Simulation summary

[DFT-LDA] MnSiSb2 (space group P3m1) (remark: doubtful: it includes the strain energy of another functional's geometry): E_f = 0.42 eV atom⁻¹
[vdW-DF-cx] TiSnF8 (space group Cmmm): E_f = -2.92 eV atom⁻¹
[DFT-LDA] HfSnS3Se (space group Cm), sheet, 1 layer: E_f = -0.94 eV atom⁻¹
[r2SCAN+rVV10] TaNbW2SSe7 (space group Pm) (remark: doubtful: it includes the strain energy of another functional's geometry): E_f = -0.80 eV atom⁻¹
[DFT (PBEsol)] Na2PdH4 (space group I4/mmm): E_f = -0.28 eV atom⁻¹
[DFT (PBE)] Cd5S3Se2 (space group R3m): E_f = -0.62 eV atom⁻¹
[PET-OMAD-S+D3(BJ) (machine-learned potential)] Bi3SbSe3Te3 (space group Pm): E_f = -0.26 eV atom⁻¹
[PET-OMat-S (machine-learned potential)] SnBiSbTe4 (space group R3m) (remark: doubtful: it includes the strain energy of another functional's geometry): E_f = -0.21 eV atom⁻¹
[DFT (PBE)] Zn4ZrP2As2 (space group P4/mmm) (remark: doubtful: it includes the strain energy of another functional's geometry): E_f = -0.24 eV atom⁻¹
[PET-OMat-S (machine-learned potential)] MgZnSnGeN4 (space group P1): E_f = -0.31 eV atom⁻¹
[DFT (PBE)] L12 PtAu3 (space group Pm-3m): E_f = 0.05 eV atom⁻¹
[rev-vdW-DF2] MoSiC2 (space group P63mc) (remark: doubtful: it includes the strain energy of another functional's geometry): E_f = 0.23 eV atom⁻¹
[rev-vdW-DF2] Sn2S3Se (space group Cm): E_f = -0.46 eV atom⁻¹
[DFT (PBE)] Tl4Br3Cl (space group Pm-3m) (remark: doubtful: it includes the strain energy of another functional's geometry): E_f = -0.95 eV atom⁻¹
[r2SCAN meta-GGA] antifluorite sodium selenide: E_f = -1.27 eV atom⁻¹ [expt.: formation enthalpy -341.4 kJ/mol (298 K)]
[DFT (PBEsol)] TaWGe2Si2 (space group Cm): E_f = -0.30 eV atom⁻¹